- YIn₃O₆ (space group R3): HSE06 hybrid DFT E_form -2.12 eV atom⁻¹